First-principles data

According to r2SCAN, Mn$_{8}$Si [Fmm2] has a modulus of elasticity in shear of 57.9 GPa, a modulus of elasticity of 141 GPa, a Poisson's ratio ν of 0.22, a D$_{calc}$ of 6.39 g/cm³, a hydrostatic bulk modulus of 84.1 GPa and a universal anisotropy factor A$_{U}$ of 3.0.
At the r2SCAN level, MgHf2 [I4/mmm] shows a modulus of elasticity in shear of 46.5 GPa, a modulus of elasticity of 115 GPa, a Poisson's ratio ν of 0.23, a D$_{calc}$ of 9.31 g/cm³, a hydrostatic bulk modulus of 71.3 GPa and a universal anisotropy factor A$_{U}$ of 1.8.
According to r2SCAN, K2(HF)4(HF2)F [P21/c] has a modulus of elasticity in shear of 9.2 GPa, a modulus of elasticity of 24.1 GPa, a Poisson's ratio ν of 0.30, a D$_{calc}$ of 2.17 g/cm³, a hydrostatic bulk modulus of 20.3 GPa and a universal anisotropy factor A$_{U}$ of 0.05.
According to r2SCAN, CaLa$_{4}$Pt$_{4}$ [I4/m] has a modulus of elasticity in shear of 21.0 GPa, a modulus of elasticity of 55.4 GPa, a Poisson's ratio ν of 0.32, a D$_{calc}$ of 8.59 g/cm³, a hydrostatic bulk modulus of 50.1 GPa and a universal anisotropy factor A$_{U}$ of 0.77.
At the r2SCAN level, δ-Y$_{2}$S$_{3}$ [P2$_{1}$/m] shows a modulus of elasticity in shear of 33.6 GPa, a modulus of elasticity of 87.1 GPa, a Poisson's ratio ν of 0.30, a D$_{calc}$ of 3.80 g/cm³, a hydrostatic bulk modulus of 70.6 GPa and a universal anisotropy factor A$_{U}$ of 0.22. Measurements on it find a density of 3.87 g/cm³ (δ).
At the r2SCAN level, PbCu$_{2}$SiS$_{4}$ [P3$_{2}$21] shows a modulus of elasticity in shear of 26.8 GPa, a modulus of elasticity of 70.1 GPa, a Poisson's ratio ν of 0.31, a D$_{calc}$ of 5.09 g/cm³, a hydrostatic bulk modulus of 60.2 GPa and a universal anisotropy factor A$_{U}$ of 0.18. As measured, PbCu2SiS4 (α, trigonal) has a density of 5.0664 g/cm³ (calculated from X-ray cell).
According to r2SCAN, Pd$_{9}$Ge$_{2}$Bi [P4/mmm] has a modulus of elasticity in shear of 47.5 GPa, a modulus of elasticity of 130 GPa, a Poisson's ratio ν of 0.37, a D$_{calc}$ of 11.6 g/cm³, a hydrostatic bulk modulus of 162 GPa and a universal anisotropy factor A$_{U}$ of 0.27.
At the r2SCAN level, Nb$_{6}$InSn [Amm2] shows a modulus of elasticity in shear of 62.3 GPa, a modulus of elasticity of 166 GPa, a Poisson's ratio ν of 0.33, a D$_{calc}$ of 8.76 g/cm³, a hydrostatic bulk modulus of 160 GPa and a universal anisotropy factor A$_{U}$ of 0.76.
At the r2SCAN level, ZrZnGa [P6$_{3}$/mmc] shows a modulus of elasticity in shear of 84.5 GPa, a modulus of elasticity of 206 GPa, a Poisson's ratio ν of 0.22, a D$_{calc}$ of 7.34 g/cm³, a hydrostatic bulk modulus of 120 GPa and a universal anisotropy factor A$_{U}$ of 0.38.
According to r2SCAN, GdPd$_{2}$Al$_{3}$ [P6/mmm] has a modulus of elasticity in shear of 68.2 GPa, a modulus of elasticity of 172 GPa, a Poisson's ratio ν of 0.26, a D$_{calc}$ of 7.08 g/cm³, a hydrostatic bulk modulus of 121 GPa and a universal anisotropy factor A$_{U}$ of 0.04.
According to r2SCAN, TaRhIrCu [F-43m] has a modulus of elasticity in shear of 68.9 GPa, a modulus of elasticity of 190 GPa, a Poisson's ratio ν of 0.38, a D$_{calc}$ of 15.6 g/cm³, a hydrostatic bulk modulus of 266 GPa and a universal anisotropy factor A$_{U}$ of 6.0.
According to r2SCAN, MgZr$_{2}$Mo [P4/mmm] has a modulus of elasticity in shear of 27.5 GPa, a modulus of elasticity of 74.7 GPa, a Poisson's ratio ν of 0.36, a D$_{calc}$ of 6.08 g/cm³, a hydrostatic bulk modulus of 77.6 GPa and a universal anisotropy factor A$_{U}$ of 1.7.
According to r2SCAN, AgNi$_{2}$S$_{3}$ [P-3m1] has a modulus of elasticity in shear of 26.1 GPa, a modulus of elasticity of 69.9 GPa, a Poisson's ratio ν of 0.34, a D$_{calc}$ of 5.47 g/cm³, a hydrostatic bulk modulus of 70.8 GPa and a universal anisotropy factor A$_{U}$ of 1.9.
At the r2SCAN level, LaPdAgSi$_{2}$ [I-4m2] shows a modulus of elasticity in shear of 57.7 GPa, a modulus of elasticity of 148 GPa, a Poisson's ratio ν of 0.28, a D$_{calc}$ of 7.17 g/cm³, a hydrostatic bulk modulus of 114 GPa and a universal anisotropy factor A$_{U}$ of 0.27.
According to r2SCAN, YNb$_{3}$(PO$_{4}$)$_{6}$ [R3] has a modulus of elasticity in shear of 37.8 GPa, a modulus of elasticity of 92.8 GPa, a Poisson's ratio ν of 0.23, a D$_{calc}$ of 3.13 g/cm³, a hydrostatic bulk modulus of 53.9 GPa and a universal anisotropy factor A$_{U}$ of 1.3.
According to r2SCAN, Mg$_{2}$Zn$_{4}$Ga$_{3}$ [P-1] has a modulus of elasticity in shear of 16.2 GPa, a modulus of elasticity of 45.0 GPa, a Poisson's ratio ν of 0.39, a D$_{calc}$ of 5.70 g/cm³, a hydrostatic bulk modulus of 68.0 GPa and a universal anisotropy factor A$_{U}$ of 3.5.
According to r2SCAN, TiVPt6 [P4/mmm] has a modulus of elasticity in shear of 115 GPa, a modulus of elasticity of 300 GPa, a Poisson's ratio ν of 0.30, a D$_{calc}$ of 17.6 g/cm³, a hydrostatic bulk modulus of 253 GPa and a universal anisotropy factor A$_{U}$ of 0.35.
According to r2SCAN, orthorhombic BaSiO$_{3}$ has a modulus of elasticity in shear of 31.4 GPa, a modulus of elasticity of 80.4 GPa, a Poisson's ratio ν of 0.28, a D$_{calc}$ of 4.41 g/cm³, a hydrostatic bulk modulus of 59.4 GPa and a universal anisotropy factor A$_{U}$ of 0.57. In experiments on it, the density is 4.4 g/cm³ (given as specific gravity).
At the r2SCAN level, HfTi$_{2}$Al [P4/mmm] shows a modulus of elasticity in shear of 64.2 GPa, a modulus of elasticity of 160 GPa, a Poisson's ratio ν of 0.25, a D$_{calc}$ of 6.98 g/cm³, a hydrostatic bulk modulus of 104 GPa and a universal anisotropy factor A$_{U}$ of 1.0.
According to r2SCAN, HfPd2 [I4/mmm] has a modulus of elasticity in shear of 43.3 GPa, a modulus of elasticity of 120 GPa, a Poisson's ratio ν of 0.38, a D$_{calc}$ of 12.9 g/cm³, a hydrostatic bulk modulus of 172 GPa and a universal anisotropy factor A$_{U}$ of 6.8.
At the r2SCAN level, Ba2Pt2In3Sn [Cm] shows a modulus of elasticity in shear of 24.6 GPa, a modulus of elasticity of 64.0 GPa, a Poisson's ratio ν of 0.30, a D$_{calc}$ of 8.57 g/cm³, a hydrostatic bulk modulus of 51.5 GPa and a universal anisotropy factor A$_{U}$ of 0.75.
At the r2SCAN+rVV10 level, GaHf$_{2}$Te$_{4}$ [C2/m] shows a modulus of elasticity in shear of 20.9 GPa, a modulus of elasticity of 51.3 GPa, a Poisson's ratio ν of 0.22, a D$_{calc}$ of 7.30 g/cm³, a hydrostatic bulk modulus of 29.2 GPa and a universal anisotropy factor A$_{U}$ of 0.65.
According to r2SCAN, Hf$_{2}$V$_{2}$C$_{3}$ [C2/m] has a modulus of elasticity in shear of 152 GPa, a modulus of elasticity of 368 GPa, a Poisson's ratio ν of 0.21, a D$_{calc}$ of 9.73 g/cm³, a hydrostatic bulk modulus of 215 GPa and a universal anisotropy factor A$_{U}$ of 0.31.
According to r2SCAN, V$_{2}$Mo$_{2}$Al [C2/m] has a modulus of elasticity in shear of 75.6 GPa, a modulus of elasticity of 200 GPa, a Poisson's ratio ν of 0.33, a D$_{calc}$ of 7.33 g/cm³, a hydrostatic bulk modulus of 192 GPa and a universal anisotropy factor A$_{U}$ of 0.20.